Computed values

formula & symmetry & case & functional & remark & result \\
\hline
hydroxylated monoclinic HfO2(-111), with 2.3 terminal OH and 2.3 bridging OH per nm² & - & surface O atom (bonded to 3 Hf, and to Hf of the adsorbate; 1.3 Å below the adsorbate-free surface's top heavy atom) beside intact adsorbed Hf(OMe)4, coverage 0.76 per nm² & r²SCAN on r²SCAN+rVV10 geometries & a bond of the surface opens & Bader charge of O (ground state) -1.35 e; Bader charge of O (with the core hole, counting its charge) -0.82 e \\
amorphous InGaZnO4 (cooled at 270 K/ps) & - & Zn atom (bonded to 4 O; 2.97 Å from the defect) at an O vacancy (charge +2; the missing O was bonded to 1 In and 2 Ga; nearest metals Ga at 2.1 Å, In at 2.2 Å, Ga at 2.4 Å, Zn at 3.0 Å and Ga at 3.0 Å) & r²SCAN & not checked against measurements; a learned potential made the glass; includes a lasting rearrangement of the glass; without the cell's charged background, about 0.2 eV higher per unit of positive charge; with the core hole its sign may differ & initial-state Zn 1s binding-energy shift (relative to its element's mean in the defect-free film) 0.14 eV; initial-state Zn 1s binding-energy shift (relative to the same atom without the defect) 0.10 eV \\
the gas-phase reaction Ag(OMe) → AgH + HCHO & - & - & PBE0-D3(BJ) & not checked against measurements & reaction enthalpy at 298 K 46.6 kJ/mol; reaction entropy at 298 K and 1 bar 128 J/(mol K) \\
otherwise H-covered Si(001)-2×1 & - & reaction Br* + H* → HBr(g) (recombinative desorption) at neighbouring atoms of two dimers in one row (Si-Br and Si-H), 2.36 nm² cell & HSE06-D3(BJ)//r²SCAN+rVV10 & r2SCAN+rVV10 missed its lab check on barriers & activation barrier 3.01 eV; reverse barrier (from the adsorbed products) 0.09 eV; overall barrier (largest rise from any state to a later one, desorption included) 3.27 eV \\
wurtzite Al$_{0.75}$Sc$_{0.25}$N with 4.17% Si on the cation sublattice and 4.17% C on the anion sublattice & - & stress-free, one quasi-random Al34Sc12Si2C2N46 cell & HSE & - & static permittivity perpendicular to c (at fixed strain) 9.09; static permittivity along c (at fixed strain) 12.40 \\
amorphous Si$_{3}$N$_{4}$ with 4.3 NH$_{2}$ and 4.3 NH per 100 Å² of surface & - & isopropoxodimethylaluminium adsorbed, 1.16 nm² cell & transition-state theory on ωB97M-V//r²SCAN+rVV10 & not checked against measurements; one patch of a glass that a learned potential made; the slab has a lower form & Arrhenius activation energy of molecular desorption (250 °C) 1.89 eV; log10 of the rate constant of molecular desorption in s⁻¹ (150 °C) -2.2; log10 of the rate constant of molecular desorption in s⁻¹ (250 °C) 2.2; log10 of the rate constant of molecular desorption in s⁻¹ (350 °C) 5.1; log10 of the rate constant of molecular desorption in s⁻¹ (450 °C) 7.2 \\
am-SiO$_{2}$ with a surface OH concentration of 4.1 per nm² & - & C atom (in a molecule with no bond to the surface; bonded to H, 2 C and Ru; one of 10 alike) of intact adsorbed RuCp2, coverage 0.69 per nm² & r²SCAN on r²SCAN+rVV10 geometries & one small patch, and a learned potential made the glass; the surface is metastable, as it has a lower form & Bader charge of C (ground state) -0.10 e; Bader charge of C (with the core hole, counting its charge) -1.19 e; adsorbate's gain of Bader electrons with the core hole (which overstates the charge transfer) 0.06; range of the initial-state C 1s shifts over the like atoms (highest less lowest) 0.14 eV \\
P at the coincidence interface of Mo(110) with Si-terminated 3C-SiC(111) & - & one solute atom per 0.84 nm², matched at 6:5 surface cells, rotated by 19.5°, SiC strained by 2.3% and 0.2% & GGA-PBEsol & the same calculation in r2SCAN missed its lab check; an idealized interface, with no sites tried inside the SiC; includes a transfer of charge that parted faces wouldn't have & Rice-Wang change in the work of separation per solute atom (negative if embrittling) (solute on the SiC fracture surface) -0.89 eV \\
amorphous oxide with a metal composition of In:Ga:Zn = 3:1:1 & - & Zn atom (bonded to 4 O; to 5 O without the defect; 2.11 Å from the defect) at an O vacancy (charge 0; the missing O was bonded to 2 In and 2 Zn; nearest metals In at 1.7 Å, Zn at 2.1 Å, In at 2.2 Å, Zn at 2.6 Å and Ga at 3.2 Å) & r²SCAN & such values missed their lab check; a learned potential made the glass & quadrupole coupling C_Q of ⁶⁷Zn 35.6 MHz; field-gradient asymmetry η 0.46 \\
stack of MoSe2, WSe2 and WSe2 (bottom to top) in AbA BcB CbC stacking & - & sites lettered from the bottom, anions in capitals, strained to a common lattice & HSE06-D3(BJ) on r²SCAN+rVV10 geometries & not checked against measurements & electrostatic potential step (vacuum above minus below) -17.4 mV; out-of-plane 2D polarization (positive upward) -0.154 pC/m \\
amorphous oxide with a metal composition of In:Ga:Zn = 1:3:2 & - & O atom (neighbours Ga at 1.85 Å (which has 4 O), Ga at 1.87 Å (4 O), In at 2.13 Å (5 O)), defect-free, quenched sample 7 & LAK ΔSCF on r²SCAN geometries & not checked against measurements; a learned potential made the glass & core-level O 1s binding-energy shift (relative to its element's mean in the defect-free film) 0.36 eV \\
charge-compensated Y/Gd co-doped polar orthorhombic HfO$_{2}$ (Pca2_1) with Y on 6.25% and Gd on 6.25% of cation sites and vacancies on 3.12% of O sites & - & stress-free, one quasi-random Hf28Y2Gd2O62 cell, single domain, axis 1 the long one and 3 along the polarization as counted from fluorite & GGA-PBEsol & not checked against measurements & elastic constant C44 74 GPa; elastic constant C55 60 GPa; elastic constant C66 100 GPa \\
amorphous oxide with a metal composition of In:Ga:Zn = 4:1:1 & - & O atom (bonded to 3 In and 1 Zn; 3.36 Å from the defect) at interstitial H (charge +1; as a hydroxyl; nearest metals In at 2.7 Å, In at 2.7 Å, In at 2.8 Å, In at 3.0 Å and In at 3.1 Å) & LAK on r²SCAN geometries & such values missed their lab check; a learned potential made the glass; the structure isn't a minimum in HSE06; includes a lasting rearrangement of the glass & quadrupole coupling C_Q of ¹⁷O -1.14 MHz \\
e + Se(SiH$_{3}$) → SiH$_{3}$+ + Se- + e (ion-pair production, gas phase) & - & - & PBE0-D3(BJ)//ωB97X-D3(BJ) & not checked against measurements & thermochemical threshold energy at 0 K 9.40 eV \\
perovskite BaTiO$_{3}$:Hf (1 Hf_Ti per 8 f.u.) & - & stress-free, space group R3m & r²SCAN+rVV10 & not checked against measurements & effective coordination number of Ti 5; largest displacement of Ti from its ideal site 0.20 Å; mean bond length of Hf 2.077 Å; shortest bond of Hf 2.065 Å; effective coordination number of Hf 6; largest displacement of Hf from its ideal site 0.05 Å \\
amorphous oxide with a metal composition of In:Ga:Zn = 1:2:1 & - & O atom (neighbours Zn at 1.97 Å (which has 4 O), Ga at 1.99 Å (3 O), In at 2.11 Å (6 O), In at 2.43 Å (6 O); 3.01 Å from the defect) at an O vacancy (charge +1; the missing O was bonded to 3 Ga; nearest metals Ga at 1.7 Å, Ga at 2.7 Å, Ga at 3.2 Å, Zn at 3.3 Å and Zn at 3.4 Å) & r²SCAN & not checked against measurements; a learned potential made the glass; this form is never the stable one in HSE06 & isotropic ¹⁷O hyperfine coupling -92.0 MHz; principal ¹⁷O hyperfine value (smallest in size) -83.0 MHz; principal ¹⁷O hyperfine value (middle in size) -84.0 MHz; principal ¹⁷O hyperfine value (largest in size) -109 MHz \\
aqueous cleavage of the Si-Si bond of SiH(NH2)2-SiH3 (a cluster model of silicon-rich nitride) by HF2⁻ & - & 3 further explicit waters, etchant at 1 mol/L, associative path & r²SCAN-D4/SMD//B3LYP-D4 & this method missed its lab check; in ωB97M-V/SMD it lies below a neighboring minimum, so is no barrier from that side & Gibbs energy of the first transition state relative to the separated reactants (Si-F forms, 25 °C) 25.5 kJ/mol \\
bare Cu(111) surface & - & reaction CH3S* + H2 → MeSH + H* at a full inhibitor layer of methanethiol (bound by MeSH → CH3S* + ½ H2; 6.1 per nm²), 1.48 nm² cell & rev-vdW-DF2//r²SCAN+rVV10 & r2SCAN+rVV10 missed its lab check on layers' densities and losses & reaction energy (from the separated reactants to the adsorbed products) 0.49 eV; reaction energy (from the separated reactants to the separated products) 1.05 eV; reaction energy (from the separated reactants to the separated products, with the surface annealed) 0.82 eV; desorption energy of the gaseous product 0.55 eV \\
gaseous Sn(OEt)2 & - & - & PBE0-D3(BJ) & - & dipole moment 1.72 D; HOMO energy -7.21 eV; calculated HOMO-LUMO gap 5.26 eV; zero-point energy 366.4 kJ/mol; standard entropy at 298 K 428 J/(mol K); harmonic wavenumber of the strongest infrared band 1129 cm-1 \\
AlH(N(CH3)2)2 adsorbed on Al/Rh-terminated RhAl(110) & - & - & rev-vdW-DF2 & - & Al-H bond length within the adsorbate 1.94 Å \\
fluorinated wurtzite ZnO(10-10), with 11.9 F per nm² & - & ligand transfer F* + SiHCl(CH3)2 → Cl* + SiHF(CH3)2, which hands Cl to a top Zn atom (originally bonded to 4 F and 1 O), 1.34 nm² cell & HSE06-D3(BJ)//r²SCAN+rVV10 & not checked against measurements; the surface is metastable, as it has a lower form & adsorption energy before reaction (negative if bound) -0.58 eV; reaction energy (from the separated reactants to the separated products) -0.95 eV; reaction energy (from the separated reactants to the adsorbed products, before desorption) -0.97 eV; desorption energy of the gaseous product 0.02 eV \\
CHCHCHCHCHCH adsorbed on W(110) & - & - & rev-vdW-DF2 & - & net Bader charge on the adsorbate -2.23 e; work function change on adsorption (one adsorbate per 1.14 nm²) -0.74 eV; highest harmonic wavenumber of the adsorbate 3033 cm-1 \\
H on S's site in free-standing monolayer 2H-WS2 & - & - & dielectric-dependent range-separated hybrid r²SCAN & such values missed their lab check & transition level above valence band (+1/0) 1.02 eV; transition level below conduction band (+1/0) 1.91 eV; transition level relative to the vacuum level (+1/0) -5.41 eV; transition level above valence band (0/-1) 2.13 eV; transition level below conduction band (0/-1) 0.80 eV; transition level relative to the vacuum level (0/-1) -4.30 eV \\
dissociative ionization of gaseous MnOBr into MnBr + O⁺ + 2 e⁻ by electron impact & - & - & CCSD(T)//ωB97X-D3(BJ) & not checked against measurements & thermochemical threshold energy at 0 K 17.44 eV \\
amorphous hydrogenated silicon nitride (SiN:H) with 20 atomic percent hydrogen (simulation cell Si$_{44}$N$_{62}$H$_{26}$) & - & reaction Si-H + CH3OH → Si-OCH3 + H2 of one molecule with one Si-H bond, at one 1.49 Å bond picked for a low product, with the attacked Si bonded to 1 H and 3 N, and the leaving H to 1 Si & PBE0-D3(BJ) on r²SCAN+rVV10 geometries & the same calculation in r2SCAN+rVV10 missed its lab check on reaction energies; the glass is a bond-switching model & reaction energy (from the free gas and the empty glass, with the by-product removed to the gas, negative if favourable) -1.44 eV \\
MoCp(NH) adsorbed on Mo/N-terminated β-Mo2N(001) & - & - & RPBE//rev-vdW-DF2 & the same calculation in rev-vdW-DF2 missed its lab check & formation energy (against Mo(s), CH4(g), NH3(g) and H2(g)) 5.62 eV \\
gaseous SnMeF3 & - & name: trifluoro(methyl)tin & binary-encounter-Bethe (BEB) theory on Hartree-Fock orbitals with an ωB97M-V threshold & not checked against measurements & total electron-impact ionization cross section at 200 eV 7.12 Å²; total electron-impact ionization cross section at 500 eV 4.56 Å²; total electron-impact ionization cross section at 1000 eV 2.86 Å² \\
•Si≡Si3 defect near the SiO$_{2}$/Si(001) interface & - & 0.7 Å into the Si from interface 2, total charge +1, reaction: Si-H + H in a bond of the channel → bare Si + H2 & HSE & one path at one site in one model; an end point may not be fully relaxed; the reactants have a lower arrangement; this method missed its lab check & forward barrier 0.68 eV; reaction energy (final less initial state) 0.36 eV \\
gas-phase dissociative electron attachment e⁻ + Co(NMe2) → Co⁻ + NMe2 & - & - & CCSD(T)//ωB97X-D3(BJ) & not checked against measurements; a ground state's spin is unsure & thermochemical threshold energy at 0 K 1.56 eV \\
Al$_{3}$Sc & Pm$\bar{3}$m & Mo$_{Sc}$ center & r²SCAN & not checked against measurements & solution energy (against bulk Mo and bulk Sc) 1.64 eV \\
CH$_{3}$CO adsorbed on the Rh(111) surface precovered with 6.0 × 10^14 CH$_{3}$C/cm² & - & 1.01 nm² cell & rev-vdW-DF2 & - & shortest bond from adsorbate C to surface Rh 1.95 Å; shortest bond from adsorbate O to surface Rh 2.19 Å; C-H bond length within the adsorbate 1.10 Å; C-C bond length within the adsorbate 1.51 Å; C-O bond length within the adsorbate 1.26 Å \\
the reaction AlH3I* → AlH2I* + H* on Al-terminated Al3Ta(110) & - & - & rev-vdW-DF2 & - & Al-H distance in the transition state (breaking bond) 3.12 Å; magnitude of the transition state's imaginary frequency (rigid slab) 322 cm-1; net Bader charge on the adsorbate in the transition state -1.64 e; zero-point correction to the forward barrier -0.04 eV \\